DFT results

According to r2SCAN+rVV10//rev-vdW-DF2, the reaction CH3OH* → CH3O* + H* on Mo(110) precovered with 8.9 Cl per nm² (1.12 nm² cell) (remark: the same calculation in rev-vdW-DF2 missed its lab check on clean surfaces' barriers; it binds differently on the clean surface) has a transition-state destabilization relative to the clean surface, both energies referenced to the gas (positive = less stable) of 1.14 eV.
At the rev-vdW-DF2 level, the reaction Ru(EtCp)(dmpd)* + O* → Ru(CH3C(CH2)CHC(CH2)CH2)(EtCp)* + OH* on Ru(10-15) precovered with 5.9 O per nm² (1.69 nm² cell, dmpd: 2,4-dimethylpentadienyl) (remark: this method missed its lab check on clean surfaces' barriers; the barrier may be far too high, as the path may not begin at the reactant's lowest pose; the layer rearranges into a higher form than its reference, and a lower one may exist; the search may have missed a lower arrangement of the layer; the clean surface's cell may differ in width) shows a transition-state destabilization relative to the clean surface, both energies referenced to the gas (positive = less stable) of 2.33 eV.
At the rev-vdW-DF2 level, the dissociative step O2* → 2 O* on the Ir(111) slab precovered to 2.5 Me-amd nm⁻² (1.61 nm² cell, Me-amd: N,N'-dimethylacetamidinate) (remark: this method missed its lab check on clean surfaces' barriers; the clean surface's cell may differ in width) shows a transition-state destabilization relative to the clean surface, both energies referenced to the gas (positive = less stable) of -0.40 eV.
According to r2SCAN+rVV10//rev-vdW-DF2, the reaction Rh(acac)(cod)* + O* → Rh(cyclo[CH2CH2CHCHCH2CHCHCH])(acac)* + OH* on Rh(111) precovered with 7.6 O per nm² (1.57 nm² cell, acac: acetylacetonate, cod: 1,5-cyclooctadiene) (remark: the same calculation in rev-vdW-DF2 missed its lab check on clean surfaces' barriers; the layer has a lower arrangement that the search missed; the layer rearranges into a higher form than its reference, and a lower one may exist; the search may have missed a lower arrangement of the layer; the slab's lower magnetic state isn't used; the clean surface's cell may differ in width; it binds differently on the clean surface) has a transition-state destabilization relative to the clean surface, both energies referenced to the gas (positive = less stable) of 2.15 eV.